Within r2SCAN+D3(BJ), an isolated sheet of Sn<sub>3</sub>S<sub>4</sub>Se<sub>2</sub> (No. 12) (layer number N = 1) is found to have a formation energy per atom of -0.46 eV per atom.
A thin (11-20)-oriented layer of Zn<sub>2</sub>MgSrGe<sub>2</sub> (≈9-Å-thick layer, indices in the ordered crystal's lattice basis) was studied in PBEsol, where its work function equals 3.33 eV.
Within r²SCAN, ZnScMg<sub>2</sub> (110) (No. 99) (thickness t = 13.3 Å) is found to have a mean nearest-neighbor separation of 2.878 angstrom, a geometric slab thickness excluding atomic radii of 11.43 angstrom and a shortest interatomic contact of 2.782 angstrom.
Cr<sub>2</sub>PdTe<sub>4</sub> (No. 141) was studied in PBEsol, where its lattice parameter a equals 7.852 angstrom and its cell parameter along the c axis equals 11.05 angstrom.
A phosphorus substitutional on sulfur (next to 6 Mg) in PbMgSSe (No. 187) (1 of 8 replaced) was studied in TASK (remark: doubtful: the moment doesn't fit the electron count, so bands are partly filled on this k-mesh), where its net magnetic moment of the simulation cell (spin only) equals 0.889 μ_B and its maximum local spin moment equals 0.266 μ_B.
Co<sub>9</sub>WTa<sub>2</sub> (No. 164) was studied in PBEsol, where its lattice parameter a equals 5.056 angstrom, its cell parameter along the c axis equals 6.193 angstrom, its theoretical density equals 13.03 g/cm³, its mean nearest-neighbor separation equals 2.508 angstrom and its shortest interatomic contact equals 2.501 angstrom.
Within LDA, Sn<sub>2</sub>ZrHfS<sub>8</sub> (100) (No. 119) (thickness t = 8.3 Å) is found to have a calculated lowest direct band-gap energy E<sub>dir</sub> of 0.464 eV.
Within PBEsol, a thin (010)-oriented layer of Pt<sub>2</sub>B (slab thickness of about 8 Å) (remark: doubtful) is found to have an electronic density of states near the Fermi level (within about 0.2 eV) of 0.323 states/eV per atom.
In<sub>2</sub>NbTa<sub>2</sub>Se<sub>6</sub> (10-11) (No. 155) (thickness t = 15.2 Å) was studied in r²SCAN, where its electronic density of states near the Fermi level (within about 0.2 eV) equals 0.246 states/eV per atom.
Within MS0, CsLiCu2Br4 (I222) is found to have a direction-averaged hole mass m<sub>h</sub> (harmonic mean) of 1.991 m_e.
antiferroelectric NaCN (001) (thickness t = 4.9 Å) was studied in PBEsol, where its calculated VBM–CBM gap equals 4.83 eV.
A rubidium substitutional on potassium (next to 4 Bi, 1 K and 6 Na) in Bi<sub>2</sub>Na<sub>3</sub>K<sub>3</sub> (No. 156) (1 of 12 replaced) was studied in revPBE0+SOC (remark: doubtful: the k-mesh, or the interpolation on it, may be too coarse), where its calculated largest E<sub>g</sub> near the Fermi energy equals 0.323 eV and its calculated energy gap between occupied and unoccupied states equals 0.323 eV.